First-principles data

gas-phase reaction AlH2(iPr-amd) → AlH(iPr-amd) + H, iPr-amd: N,N'-diisopropylacetamidinate | a collision-limit estimate on r²SCAN-D4//PBE0-D3(BJ) with Lindemann falloff (remark: not checked against measurements) | log₁₀ k<sub>ub</sub> (s⁻¹), upper bound at T = 300 °C and p(N<sub>2</sub>) = 100 Pa: -15.1
gas-phase reaction AlCl3 → AlCl2 + Cl | a collision-limit estimate on ωB97M-V//PBE0-D3(BJ) with Lindemann falloff (remark: not checked against measurements) | log₁₀ k<sub>ub</sub> (s⁻¹), upper bound at T = 300 °C and p(N<sub>2</sub>) = 100 Pa: -30.4
the gas-phase reaction Co(EtCp)2 → Co(EtCp)(CH3) + cyclo[C(CH2)CHCHCHCH] | transition-state theory on ωB97M(2)//PBE0-D3(BJ) with Lindemann falloff (remark: the same calculation in ωB97M-V missed its lab check on main-group rates; the saddle lies below the separated products; far from the other functionals; a ground state's spin is unsure; a bond opens before this saddle, over an unknown barrier; the products need a change of spin) | log₁₀ k<sub>ub</sub> (s⁻¹), upper bound at T = 300 °C and p(N<sub>2</sub>) = 100 Pa: -14.7
the gas-phase reaction WO3 → WO2 + O | a collision-limit estimate on r²SCAN-D4//PBE0-D3(BJ) with Lindemann falloff (remark: not checked against measurements; the products need a change of spin) | log₁₀ k<sub>ub</sub> (s⁻¹), upper bound at T = 300 °C and p(N<sub>2</sub>) = 100 Pa: -41.7
gas-phase reaction Al(hfac)I2 → Al(hfac)I + I, hfac: hexafluoroacetylacetonate | a collision-limit estimate on ωB97M(2)//PBE0-D3(BJ) with Lindemann falloff (remark: not checked against measurements) | log₁₀ k<sub>ub</sub> (s⁻¹), upper bound at T = 300 °C and p(N<sub>2</sub>) = 100 Pa: -9.3
gas-phase reaction Si3H8 → SiH3SiHSiH3 + H | a collision-limit estimate on r²SCAN-D4//PBE0-D3(BJ) with Lindemann falloff (remark: not checked against measurements) | log₁₀ k<sub>ub</sub> (s⁻¹), upper bound at T = 300 °C and p(N<sub>2</sub>) = 100 Pa: -14.2
gas-phase reaction Zr(CH3O)(MeCp)2(CH3) → Zr(CH3O)(MeCp)2 + CH3 | a collision-limit estimate on ωB97M(2)//PBE0-D3(BJ) with Lindemann falloff (remark: not checked against measurements) | log₁₀ k<sub>ub</sub> (s⁻¹), upper bound at T = 300 °C and p(N<sub>2</sub>) = 100 Pa: -3.9
gas-phase reaction Al(acac)I2 → Al(acac)I + I, acac: acetylacetonate | a collision-limit estimate on r²SCAN-D4//PBE0-D3(BJ) with Lindemann falloff (remark: not checked against measurements) | log₁₀ k<sub>ub</sub> (s⁻¹), upper bound at T = 300 °C and p(N<sub>2</sub>) = 100 Pa: -14.8